According to r2SCAN, Ge2 Ni1 Th1(001) surface (space group Cmcm, No. 63) (spin-unpolarized) has a specific surface energy of 1.16 J/m2.

According to r²SCAN+rVV10, C1 Ge1 La3(100) surface (space group Pm-3m, No. 221) has a specific surface energy of 0.82 J/m2.

At the r2SCAN level, Mo2 Zn1 (space group P21/m, No. 11) shows an E_f of 0.05 eV/atom.

At the r2SCAN level, a neutral N vacancy in ScTiN2 (space group R-3m) shows a total magnetic moment change ΔM upon vacancy formation of 0.00 μ_B.

According to HSE06, Al4 As6 Ga5 P2 Sb1 (space group Imm2, No. 44) has an atomic volume of 23.0 Å³ per atom.

At the r2SCAN level, Al1 Ba1 Ca1 O6 Ta1 (space group F-43m, No. 216) shows a theoretical density of 6.65 g/cm^3, an E_compound − E_competing phases of 63 meV/atom and a cohesion energy of 6.55 eV/atom.

At the r²SCAN+rVV10 level, Hg1 Mg31 Se31 (space group P4mm, No. 99) shows an E_f of -1.42 eV/atom.

At the r2SCAN level, Ge1 Ir1 Pb1 Sn1 (space group P21/c, No. 14) shows a bulk modulus K of 73 GPa.